an isolated pair of neutral Kr and Cs atoms, lowest electronic state found, relative to the separate atoms by scalar-relativistic Hartree-Fock (remark: not checked against measurements) -> two-body interaction energy at 1.3 Å separation 97.99 eV, two-body interaction energy at 1.4 Å separation 72.39 eV, two-body interaction energy at 1.5 Å separation 54.00 eV, two-body interaction energy at 1.6 Å separation 40.34 eV, two-body interaction energy at 1.8 Å separation 22.82 eV, two-body interaction energy at 2 Å separation 12.97 eV
an isolated pair of neutral N and Zn atoms, lowest electronic state found, relative to the separate atoms by scalar-relativistic LDA (remark: not checked against measurements) -> two-body interaction energy at 0.125 Å separation 10059.0 eV, two-body interaction energy at 0.15 Å separation 7254.1 eV, two-body interaction energy at 0.2 Å separation 4105.8 eV, two-body interaction energy at 0.25 Å separation 2548.0 eV, two-body interaction energy at 0.3 Å separation 1702.9 eV, two-body interaction energy at 0.35 Å separation 1192.3 eV
neutral Na atom interacting with a neutral Tc atom in vacuum, lowest electronic state found, relative to the separated-atom limit by scalar-relativistic r2SCAN (remark: not checked against measurements; r2SCAN's free Tc atom has a configuration that isn't the lowest in CCSD(T)) -> two-body interaction energy at 1.4 Å separation 16.20 eV, two-body interaction energy at 1.5 Å separation 10.86 eV, two-body interaction energy at 1.6 Å separation 7.488 eV, two-body interaction energy at 1.8 Å separation 3.424 eV, two-body interaction energy at 2 Å separation 1.295 eV, two-body interaction energy at 2.2 Å separation 0.151 eV
neutral P atom interacting with a neutral Pd atom in vacuum, lowest electronic state found, relative to the separated-atom limit by scalar-relativistic LDA (remark: not checked against measurements) -> two-body interaction energy at 1.2 Å separation 34.31 eV, two-body interaction energy at 1.3 Å separation 19.88 eV, two-body interaction energy at 1.4 Å separation 10.63 eV, two-body interaction energy at 1.5 Å separation 4.774 eV, two-body interaction energy at 1.6 Å separation 1.094 eV, two-body interaction energy at 1.8 Å separation -2.459 eV
neutral Al atom interacting with a neutral Kr atom in vacuum, lowest electronic state found, relative to the separated-atom limit by scalar-relativistic MP2 (remark: not checked against measurements) -> two-body interaction energy at 0.25 Å separation 5559.4 eV, two-body interaction energy at 0.3 Å separation 3623.8 eV, two-body interaction energy at 0.35 Å separation 2468.1 eV, two-body interaction energy at 0.4 Å separation 1755.2 eV, two-body interaction energy at 0.45 Å separation 1296.2 eV, two-body interaction energy at 0.5 Å separation 980.3 eV
neutral Mg atom interacting with a neutral P atom in vacuum, lowest electronic state found, relative to the separated-atom limit by scalar-relativistic MP2 (remark: not checked against measurements) -> two-body interaction energy at 0.125 Å separation 9280.7 eV, two-body interaction energy at 0.15 Å separation 6842.2 eV, two-body interaction energy at 0.2 Å separation 4028.5 eV, two-body interaction energy at 0.25 Å separation 2534.3 eV, two-body interaction energy at 0.3 Å separation 1687.3 eV, two-body interaction energy at 0.35 Å separation 1184.9 eV
neutral H atom interacting with a neutral Zr atom in vacuum, lowest electronic state found, relative to the separated-atom limit by scalar-relativistic CCSD(T) (remark: not checked against measurements) -> two-body interaction energy at 0.05 Å separation 7664.0 eV, two-body interaction energy at 0.07 Å separation 4800.8 eV, two-body interaction energy at 0.1 Å separation 2816.3 eV, two-body interaction energy at 0.125 Å separation 1959.0 eV, two-body interaction energy at 0.15 Å separation 1423.2 eV, two-body interaction energy at 0.2 Å separation 825.3 eV
neutral Fe atom interacting with a neutral Os atom in vacuum, lowest electronic state found, relative to the separated-atom limit by scalar-relativistic Hartree-Fock (remark: not checked against measurements) -> two-body interaction energy at 0.7 Å separation 712.0 eV, two-body interaction energy at 0.8 Å separation 398.7 eV, two-body interaction energy at 0.9 Å separation 231.7 eV
neutral Al atom interacting with a neutral Hf atom in vacuum, lowest electronic state found, relative to the separated-atom limit by scalar-relativistic ωB97M-V (remark: not checked against measurements; lacks spin-orbit coupling, which matters here) -> two-body interaction energy at 0.9 Å separation 174.6 eV, two-body interaction energy at 1 Å separation 114.9 eV, two-body interaction energy at 1.1 Å separation 75.66 eV, two-body interaction energy at 1.2 Å separation 49.59 eV, two-body interaction energy at 1.3 Å separation 32.51 eV, two-body interaction energy at 1.4 Å separation 21.47 eV
an isolated pair of neutral Nb and Xe atoms, lowest electronic state found, relative to the separate atoms by scalar-relativistic Hartree-Fock (remark: not checked against measurements) -> two-body interaction energy at 2.4 Å separation 2.124 eV, two-body interaction energy at 2.6 Å separation 1.080 eV, two-body interaction energy at 2.8 Å separation 0.575 eV, two-body interaction energy at 3 Å separation 0.333 eV
neutral Zr atom interacting with a neutral Bi atom in vacuum, lowest electronic state found, relative to the separated-atom limit by scalar-relativistic r2SCAN (remark: not checked against measurements; r2SCAN's free Zr atom has a configuration that isn't the lowest in CCSD(T); lacks spin-orbit coupling, which matters here) -> two-body interaction energy at 1.8 Å separation 12.08 eV, two-body interaction energy at 2 Å separation 3.994 eV, two-body interaction energy at 2.2 Å separation 0.004 eV, two-body interaction energy at 2.4 Å separation -1.645 eV
neutral Cr atom interacting with a neutral Mo atom in vacuum, lowest electronic state found, relative to the separated-atom limit by scalar-relativistic Hartree-Fock (remark: not checked against measurements) -> two-body interaction energy at 1.2 Å separation 39.41 eV, two-body interaction energy at 1.3 Å separation 25.60 eV, two-body interaction energy at 1.4 Å separation 17.11 eV, two-body interaction energy at 1.5 Å separation 11.89 eV, two-body interaction energy at 1.6 Å separation 8.537 eV, two-body interaction energy at 1.8 Å separation 4.614 eV
an isolated pair of neutral Ca and Kr atoms, lowest electronic state found, relative to the separate atoms by scalar-relativistic ωB97M-V (remark: not checked against measurements) -> two-body interaction energy at 0.6 Å separation 749.5 eV, two-body interaction energy at 0.7 Å separation 470.6 eV, two-body interaction energy at 0.8 Å separation 310.4 eV, two-body interaction energy at 0.9 Å separation 208.0 eV, two-body interaction energy at 1 Å separation 140.4 eV, two-body interaction energy at 1.1 Å separation 96.91 eV
neutral H atom interacting with a neutral Cr atom in vacuum, lowest electronic state found, relative to the separated-atom limit by scalar-relativistic MP2 (remark: not checked against measurements) -> two-body interaction energy at 0.8 Å separation 12.82 eV, two-body interaction energy at 0.9 Å separation 7.453 eV, two-body interaction energy at 1 Å separation 3.925 eV, two-body interaction energy at 1.1 Å separation 1.592 eV, two-body interaction energy at 1.2 Å separation 0.091 eV, two-body interaction energy at 1.3 Å separation -0.808 eV
an isolated pair of neutral P and Zr atoms, lowest electronic state found, relative to the separate atoms by scalar-relativistic r2SCAN (remark: not checked against measurements) -> two-body interaction energy at 0.5 Å separation 1164.0 eV, two-body interaction energy at 0.6 Å separation 658.2 eV, two-body interaction energy at 0.7 Å separation 406.6 eV, two-body interaction energy at 0.8 Å separation 265.5 eV
neutral Fe atom interacting with a neutral Rh atom in vacuum, lowest electronic state found, relative to the separated-atom limit by scalar-relativistic MP2 (remark: not checked against measurements; far from CCSD(T), as second order isn't enough) -> two-body interaction energy at 1.2 Å separation 33.17 eV, two-body interaction energy at 1.3 Å separation 16.90 eV, two-body interaction energy at 1.4 Å separation 7.300 eV, two-body interaction energy at 1.6 Å separation 0.840 eV